ωB97M-V//ωB97X-D3(BJ) gives the gas-phase dissociative electron attachment e⁻ + ZnCl2(CO) → ZnCl2⁻ + CO (remark: not checked against measurements) a thermochemical threshold energy at 0 K of -0.95 eV. DFT-r2SCAN gives a freestanding NW (wire axis ∥ [110], D = 1.47 nm) of Al in Fm-3m, No. 225 (30 atoms per repeat, 300 K, current along the wire) (remark: not checked against measurements) a ballistic conductance (Fermi level shifted by -0.2 eV) of 29.4 G₀, a ballistic conductance (Fermi level shifted by -0.1 eV) of 23.8 G₀, a ballistic conductance (Fermi level shifted by +0.1 eV) of 21.8 G₀ and a ballistic conductance (Fermi level shifted by +0.2 eV) of 24.8 G₀. transition-state theory on r2SCAN+rVV10 predicts that the reaction OH* + FC6H4NH2 → C6H5FN* + H2O on amorphous SiO2 film surface with an areal OH density of 4.1/nm² (1.45 nm² cell, gas at 10 Pa) (remark: not checked against measurements; one patch of a glass that a learned potential made; the slab has a lower form) has a Arrhenius activation energy of desorption of the gaseous product (250 °C) of 0.41 eV, a log10 of the prefactor of desorption of the gaseous product in s⁻¹ (250 °C) of 15.9 and a log10 of the rate constant of desorption of the gaseous product in s⁻¹ (250 °C) of 12.0. RPBE on rescaled r2SCAN geometries gives a free-standing 0.44 nm thick (112) film of NbP in I41md (4 atomic layers, unlike faces with the top one Nb-terminated, 300 K, current along [11-1]) (remark: not checked against measurements; gapped, so only thermal carriers conduct and the value is very unsure) a ballistic conductance per width of 0.260 G₀/nm, a ballistic conductance per cross-sectional area of 0.0458 ×10¹⁵ S/m², a ratio to the bulk's ballistic conductance per area of 1.24 and a ratio to the bulk's conductivity (at the same constant relaxation time) of 0.783. HSE06 (partly with r2SCAN force constants) + T-matrix and Boltzmann transport predicts that a substitutional In impurity at the Al site (In(Al)) in wurtzite AlN in P63mc, No. 186 (neutral, averaged over directions) (remark: the same calculation in r2SCAN missed its lab check) has a threshold defect concentration (lowering the lattice thermal conductivity at 300 K by 10%) of 2.6e+18 cm⁻³ and a threshold defect concentration (lowering the lattice thermal conductivity at 300 K by 50%) of 5.8e+19 cm⁻³. DFT-r2SCAN predicts that an O atom (bonded to 4 In; 3.93 Å from the defect) at interstitial H (charge +1; as a hydroxyl; nearest metals In at 2.6 Å, In at 2.7 Å, Zn at 2.9 Å, In at 2.9 Å and In at 3.1 Å) in amorphous In-Ga-Zn-O (In:Ga:Zn = 3:1:1) (remark: such values missed their lab check; a learned potential made the glass) has a quadrupole coupling C_Q of ¹⁷O of 2.37 MHz and a field-gradient asymmetry η of 0.51. RPBE ΔSCF on r2SCAN+rVV10 geometries predicts that a C atom (in C2H6Al; bonded to 3 H and Al) of reacted AlMe3 (split into C2H6Al (on O and Ru) and CH3 (on Ru)) on (2×2)-O/Ru(0001) (0.25 ML, hcp hollow) (coverage 0.99 per nm²) (remark: not checked against measurements; other products may be lower) has a core-level C 1s binding-energy shift (relative to C bonded to 3 H and Al in gaseous AlMe3, after adding the adsorbate-free surface's work function) of -0.87 eV. r2SCAN with half a core hole predicts that an O atom (neighbours Ga at 1.86 Å (which has 4 O), Ga at 1.97 Å (5 O), In at 2.11 Å (6 O); 2.4 Å from the defect) at an O vacancy (charge 0; the missing O was bonded to 2 Ga and 1 Zn; nearest metals Zn at 1.5 Å, Ga at 1.6 Å, Ga at 2.3 Å, Ga at 2.5 Å and Ga at 3.4 Å) in amorphous In-Ga-Zn-O (In:Ga:Zn = 2:1:1) (1 eV broadening, energy scale calibrated to ZnO's measured peak) (remark: not checked against measurements; a learned potential made the glass) has a peak cross-section of the O K-edge absorption (1st of 3 peaks) of 1.06 Mb, a peak cross-section of the O K-edge absorption (2nd of 3 peaks) of 0.86 Mb and a peak cross-section of the O K-edge absorption (3rd of 3 peaks) of 0.54 Mb. r2SCAN ΔSCF gives a Zn atom (neighbours O at 1.92, 1.99 and 2.14 Å; H at 1.66 Å; nearest metal Ga at 2.94 Å; 1.66 Å from the defect) at an O vacancy holding two H (charge 0; as two H on metals; the missing O was bonded to 3 In and 1 Zn; nearest metals Zn at 1.9 Å, In at 2.2 Å, In at 2.2 Å, In at 2.3 Å and Ga at 3.1 Å) in amorphous InGaZnO4 (cooled at 3 K/ps) (remark: not checked against measurements; a learned potential made the glass) a core-level Zn 2p binding-energy shift (relative to its element's mean in the defect-free film) of 0.19 eV. transition-state theory on rev-vdW-DF2//r2SCAN+rVV10 predicts that the reaction O-MoCl4* + H2O → O-MoCl3(OH)* + HCl (co-reactant's ligand exchange; following O-H* + MoCl5 → O-MoCl4* + HCl; the grafted Mo is bonded to two O of the surface) on hydroxylated monoclinic HfO2(-111), with 2.3 terminal OH and 2.3 bridging OH per nm² (1.31 nm² cell) (remark: r2SCAN+rVV10 missed its lab check on barriers; a higher saddle may lie on the way; the barrier may be largely the molecule's release from another site) has a log10 of the rate of crossing the barrier in s⁻¹ (from the gas at 1 Torr, per free site, 300 °C) of -4.0, a log10 of the rate of crossing the barrier in s⁻¹ (from the gas at 1 Torr, per free site, 400 °C) of -3.1, a log10 of the rate constant of crossing the barrier in s⁻¹ (from the adsorbed state, 100 °C) of -12.3, a log10 of the rate constant of crossing the barrier in s⁻¹ (from the adsorbed state, 200 °C) of -6.9, a log10 of the rate constant of crossing the barrier in s⁻¹ (from the adsorbed state, 300 °C) of -3.4 and a log10 of the rate constant of crossing the barrier in s⁻¹ (from the adsorbed state, 400 °C) of -1.0. DFT-r2SCAN gives Ru substitution for Si at the (131) TB of C54 TiSi2 (most stable site, one solute atom per 0.73 nm², with a the shortest axis and c the longest) a shortest Ru-Si distance from the solute of 2.42 Å, a shortest Ru-Ti distance from the solute of 2.53 Å, a Bader charge of the Ru solute of -1.04 e and a Voronoi volume of the Ru solute of 13.4 Å³. optB88-vdW//rev-vdW-DF2 predicts that Mo(N(CH3)2)4 adsorbed on Mo(110) precovered with 3.4 N(CH3)2 per nm² (1.75 nm² cell) (remark: the same calculation in rev-vdW-DF2 missed its lab check on clean surfaces) has an adsorption energy (negative if bound) of -0.92 eV. HSE06 on r2SCAN geometries gives a Zn atom (bonded to 5 O; to 6 O without the defect; 3.30 Å from the defect) at an O vacancy (charge +2; the missing O was bonded to 1 In and 3 Zn; nearest metals Zn at 2.0 Å, Zn at 2.3 Å, In at 2.4 Å, Zn at 2.6 Å and Zn at 3.3 Å) in amorphous In-Ga-Zn-O (In:Ga:Zn = 1:1:4) (remark: such values missed their lab check; a learned potential made the glass) a quadrupole coupling C_Q of ⁶⁷Zn of 16.8 MHz. r2SCAN+rVV10 predicts that oxygen-deficient m-HfO2, S.G. P21/c, 1.56% of the oxygen sublattice vacant without charge compensation (clamped to the polar phase's (111) plane at +2% biaxial strain, in its own lowest orientation, Hf32O63 cell) (remark: not checked against measurements) has a calculated band gap (counting any defect levels) of 2.1 eV. harmonic transition-state theory on RPBE//rev-vdW-DF2 gives the reaction Cu(P(CH3)3)(acac)* → Cu(P(CH3)3)* + acac* on Al-terminated θ-CuAl2(001) (acac: acetylacetonate) (remark: the surface itself rearranges; the barrier may be too low, as DFT didn't follow the whole path) a log10 of the backward rate constant in s⁻¹ (300 °C, per site at unit coverages) of 4.0. r2SCAN with HSE06 band edges predicts that the W interstitial (W(i)) in B-Ta2O5 (remark: a lower state may be missing; an unsure finite-size correction) has a zero phonon line (hole capture at charge +5) of 2.59 eV, a relaxation energy (hole capture at charge +5) of 1.04 eV, a mean phonon energy (hole capture at charge +5) of 74 meV, a lower bound on the Huang Rhys factor (hole capture at charge +5) of 14.0, a classical barrier to nonradiative capture (hole capture at charge +5) of 0.57 eV and an emission width at 300 K (hole capture at charge +5) of 0.69 eV.